DFT results

monoclinic intermetallic Mg3ZnCd [Cm] | rMS-RPBEl | electronic density of states near the Fermi level (within about 0.4 eV): 0.338 states/eV per atom
tetragonal TaNb2P3 (tantalum niobium phosphide) [I41md] | MACE-MPA-0 (machine-learned potential) | formation enthalpy: -0.94 eV per atom
trigonal InGa2Al3P6 (indium gallium aluminum phosphide) [P3m1] | DFT (LDA) | calculated band gap: 1.00 eV
Al2AsSb [I-42d], +2.4% biaxial strain in the (001) plane, other dimensions held | DFT-PBEsol | E_strain: 12.14 meV per atom | average of the two in-plane principal stresses (tension taken as positive): 3.020 GPa
monoclinic LaInF4 (lanthanum indium fluoride) [C2/c] | DFT-PBEsol | Hill-averaged shear modulus GH: 9.73 GPa | Hill-averaged Young's modulus: 21.39 GPa | Poisson's ratio (Voigt–Reuss–Hill average): 0.100 | aggregate compressional wave velocity VP: 2.240 km/s | aggregate shear-wave velocity VS: 1.494 km/s
InAl2N3 [P-3m1] | DFT (r2SCAN) (remark: without LO-TO splitting) | top zone-centre optical mode: 729 cm-1
tetragonal CaMgSb (calcium magnesium antimonide) [I4/mmm] | DFT (LDA) | formation enthalpy: -0.81 eV per atom
CsRbCdZnF6 [F-43m] | PET-MAD-S 1.6 (machine-learned potential) | Hill-averaged shear modulus GH: 31.69 GPa | Hill-averaged Young's modulus: 82.69 GPa | maximum zone-centre vibrational frequency of the computational cell: 479.9 cm-1 | excess enthalpy over a mechanical mixture of Fm-3m Rb2CdZnF6 and Fm-3m Cs2CdZnF6: 2.665 meV per atom | Poisson's ratio (Voigt–Reuss–Hill average): 0.304 | aggregate compressional wave velocity VP: 4.592 km/s